First-principles data

[GGA-PBE] tetragonal TiVO4 in I-4m2, No. 119, -2.4% uniaxial strain parallel to [001]: net spin moment = 0.2 μB per atom
[GGA-PBEsol] monoclinic CdMnS2 in Cm, No. 8, constrained to the CdZnS2 lattice: net spin moment = 1.2 μB per atom
[GGA-PBEsol] monoclinic Fe3Co3Pd2Ni4 in Cm, No. 8, +3.6% strain along [100], no Poisson relaxation: net spin moment = 1.4 μB per atom
[GGA-PBE] FeBr2, 2D slab, biaxial strain ε∥ = +1%: net spin moment = 1.3 μB per atom
[GGA-PBEsol] rhombohedral Co4GaGe3 in R3, No. 146: net spin moment = 0.1 μB per atom
[r²SCAN] tetragonal Li4TiV3O10 in P-4m2, No. 115: net spin moment = 0.2 μB per atom
[DFT-LDA] Mn2AlB2 MAB phase, ferromagnetic (100) sheets with alternating magnetization: net spin moment = 0.1 μB per atom
[HSE] rhombohedral LaSc2RuO6 in R3, No. 146: net spin moment = 0.1 μB per atom